Computed values

Formula, System, Method, Remark, Defect charge q stable over the whole Si0.25Ge0.75 bandgap [e]
an O vacancy near the interface of SiO2 on relaxed Si0.25Ge0.75(001), 0.0 Å into the amorphous SiO2 from interface 1, HISS, one site in one model; shallow levels aren't counted, 0.00